Q: What does DFT (r2SCAN) give for the (11-20) facet of trigonal AgScS₂ (space group P3m1)?
A: The surface formation energy is 0.6 J/m^2.

Task: estimate the DFT (r2SCAN) result for the (11-21) facet of hexagonal Ni₂CuGe₃ (space group P6₃/mcm).
Answer: surface formation energy 1.1 J/m^2

Q: What does DFT (r2SCAN) give for the (100) facet of tetragonal LaMgZnTaO₆ (space group P4₂/n)?
A: The surface formation energy is 1.4 J/m^2.

Task: estimate the DFT (PBEsol) result for the (001) surface of Rb2MoO4 (space group Pnma).
Answer: surface formation energy 0.2 J/m^2

Q: What does DFT (r2SCAN) give for the (111) surface of BaSr2GeO5 (space group I4/mcm)?
A: The surface formation energy is 1.0 J/m^2.

Task: estimate the DFT (r2SCAN) result for the (010) facet of monoclinic La₂AlRhO₆ (space group P2₁/c).
Answer: surface formation energy 1.5 J/m^2

Task: estimate the r²SCAN+rVV10 result for the (110) surface of Tl2LaCl5 (space group Pnma).
Answer: surface formation energy 0.3 J/m^2

Task: estimate the DFT (r2SCAN) result for the (01-1) facet of triclinic Rb₂MgZn₂Si₂H₁₀ (space group P-1).
Answer: surface formation energy 0.1 J/m^2

Q: What does DFT (r2SCAN) give for the (20-1) facet of monoclinic Ba₁₆OsW₇O₄₀ (space group Cm) (remark: may be polar)?
A: The surface formation energy is 0.6 J/m^2.

Task: estimate the DFT (r2SCAN) result for the (20-1) surface of Ti10O19 (space group C2/m).
Answer: surface formation energy 0.6 J/m^2

Task: estimate the DFT (r2SCAN) result for the (001) facet of tetragonal Mo₃Si₄ (space group I4/mmm).
Answer: surface formation energy 2.4 J/m^2

Task: estimate the DFT (r2SCAN) result for the (111) facet of orthorhombic Fe₃Co₅ (space group Cmmm).
Answer: surface formation energy 2.8 J/m^2

Task: estimate the r²SCAN+rVV10 result for the (0001) facet of trigonal Bi₂S (space group P-3m1).
Answer: surface formation energy 0.1 J/m^2

Task: estimate the DFT (r2SCAN) result for the (10-11) facet of rhombohedral MnRu₁₅ZnGe₁₅ (space group R3).
Answer: surface formation energy 1.7 J/m^2

Q: What does DFT (r2SCAN) give for the (10-11) surface of Al2(CN2)3 (space group R-3c)?
A: The surface formation energy is 0.7 J/m^2.

Task: estimate the DFT (r2SCAN) result for the (11-20) facet of trigonal ordered Ga₀.₅Al₀.₅N (space group P3m1).
Answer: surface formation energy 2.2 J/m^2